First-principles data

DFT (r2SCAN) predicts that an O atom (bonded to 2 In, 1 Ga and 1 Zn; 2.92 Å from the defect) at interstitial H (charge +1; as a hydroxyl; nearest metals In at 2.5 Å, In at 2.5 Å, Zn at 2.6 Å, In at 2.7 Å and In at 2.7 Å) in amorphous InGaZnO4 with a low mass density of 4.75 g cm⁻³ (remark: such values missed their lab check; a learned potential made the glass) has an oxygen-17 quadrupolar coupling C_Q of -1.41 MHz and an EFG asymmetry parameter η of 0.43.